Calculated properties

CsSb (P212121)
functional: r²SCAN+rVV10
energy spacing of the two uppermost valence bands: 0.00 eV